Compound  Space group  System  Functional  Remark  ²⁹Si A-tensor principal component of least magnitude [MHz]  Intermediate-magnitude principal value of the ²⁹Si hyperfine tensor [MHz]  ²⁹Si principal hyperfine coupling constant of largest magnitude [MHz]
4H-SiC  P63mc  B on C's site next to Be on Si's site, 4H polytype, charge 0, spin 1/2, on the hexagonal site of Si and the quasi-cubic site of C, about Cs symmetry, nucleus: Si with 3 C at 1.87 to 1.90 Å and 1 B at 1.93 Å, 1.93 Å from the atom with the most spin  HSE06  this charge is never the stable one; probably depends on the cell's size; the isotropic part lacks core polarization  9.99  10.1  11.0